Computed values

## Sn3S4Se2 (P3m1), Sb substituting for Se (site 1 of 2), 25% Sb
DFT-LDA results
theoretical energy gap between occupied and unoccupied states: 0.000 eV